Calculated properties

GaB5N6 (P-62m) ((11-20) biaxial strain, ε = -0.8%) was studied in SCAN, where its calculated minimum direct band gap equals 4.367 eV. Within HSE03, TiGeO4 (Pnc2) is found to have a calculated energy band gap of 3.7 eV. In3AlN4 (Cm) (-1.5% biaxial strain in the (001) plane) was studied in DFT (PBEsol), where its mean atomic volume equals 14 Å³ per atom. WReS4 (P-6m2) was studied in PBE+D3(BJ), where its ρ equals 8.025 g/cm3, its mean nearest-neighbor separation equals 2.402 angstrom, its cell length a equals 3.153 angstrom, its lattice constant c equals 11.98 angstrom and its average W-site bond length (6 nearest neighbors) equals 2.409 angstrom.